We ran a switching path (energies and Berry phases in r²SCAN+D4) on ScO(OH) (Cmc21) and found that its ideal polarisation reversal field is 46.2 MV/cm.